Calculated properties

formula & space group & system & functional & remark & result \\
\hline
rhombohedral cadmium carbodiimide & R-3m & - & DFT (r2SCAN) & - & net magnetization 0.00 μ_B/atom \\
orthorhombic Ho2Pt & Pnma & - & DFT (r2SCAN) & 4f moments left out & net magnetization 0.00 μ_B/atom \\
Ti2Si & I4/mcm & (312) surface & DFT (r2SCAN) & - & surface energy σ 2.35 J m-2 \\
monoclinic LaHgAl & C2/m & - & the Boltzmann equation for a metal (on r2SCAN's electron-phonon coupling, with PBEsol's spin-orbit correction) & - & r2SCAN electron mean free path at 300 K, including any spin-orbit correction 5.5 nm; phonon-limited electrical resistivity at 300 K (r2SCAN, including any spin-orbit correction) 63.42 μΩ-cm; ρ(300 K) for 8 nm × 8 nm wire (r2SCAN, SOC-corrected where applicable) 84.4 μΩ-cm; τ_Drude(300 K) 11.2 fs; resistivity anisotropy ρ_max/ρ_min (r2SCAN, with any spin-orbit correction) 1.99; r2SCAN electron-phonon resistivity at 300 K in the lowest-resistivity direction, including any SOC correction 48.75 μΩ-cm \\
Co7Ni2 & P-31m & - & DFT (r2SCAN) & - & modulus of rigidity (G) 99 GPa; Young's modulus 258 GPa \\
rhombohedral Ca3GeN3 & R-3 & - & DFT (r2SCAN) & - & density ρ 3.45 g/cm³; energy relative to the most stable decomposition products -3 meV per atom; cohesive energy of the solid 4.49 eV/atom \\
rhombohedral Bi2SnSe4 & R3m & - & r2SCAN+rVV10 & - & net magnetization 0.00 μ_B/atom \\
tetragonal Na2CoV2O7 & P-421m & - & r2SCAN+U & the magnetic order is undecided & net magnetization 0.25 μ_B/atom \\